DFT results

Q: What does HSE give for the Si adatom defect in free-standing monolayer InSe (remark: the same atoms are lower as another defect; such sites, shapes and spins missed their lab check)?
A: The height of the Si atom above the outermost atomic plane (q = +1) is 1.61 Å, the atomic charge of Si by Bader partitioning, total charge +1 is 0.60 e, the net spin polarization N_↑ − N_↓ in the 0 charge state is 0.0 Bohr magnetons, the d(Si–Se) to the nearest neighbour at q = 0 is 2.34 Å, the atomic charge of Si by Bader partitioning, total charge 0 is 0.59 e and the net spin polarization N_↑ − N_↓ in the -1 charge state is 1 Bohr magnetons.